First-principles data

clean Ta(110) surface, surface Ta atom (bonded to 10 Ta, and to O of the adsorbate; 0.1 Å above the adsorbate-free surface's top heavy atom; one of 4 alike) beside reacted H2O2 (split into 2 × OH (on Ta)), coverage 0.81 per nm²; r²SCAN+rVV10 (remark: other products may be lower); lower end of the Ta–Ta bond-length range 2.80 Å; maximum bond distance r_max(Ta–Ta) 3.35 Å; bond length between surface Ta and adsorbate O 2.24 Å